Simulation summary

compound & space group & case & theory & remark & surface energy γ [J/m²] \\
\hline
Ge4TeO11 & P-1 & (1-11) surface & r²SCAN & - & 0.85 \\
In$_3$AsTe$_3$(001) surface & Cm, monoclinic & - & r2SCAN+rVV10 & may be polar & 0.50 \\
CsNaGd2S4 & R-3m & (0001) surface & r2SCAN+rVV10 & - & 0.54 \\
Ca$_2$Au$_5$Zn$_5$(012) surface & Pmmm, orthorhombic & - & r²SCAN & - & 0.95 \\
In2AlF9 & P321 & (10-13) surface & r²SCAN & - & 0.84 \\
GdTiNbO$_6$ (gadolinium titanium niobate) & Pna2$_1$, orthorhombic & (001) facet & r²SCAN & - & 1.26 \\
tetragonal zircon bismuth vanadium tetraoxide(101) surface & - & - & r2SCAN+rVV10 & - & 0.62 \\
Tl2W3Te7I6 & P31m & (10-10) surface & r2SCAN+rVV10 & - & 0.12 \\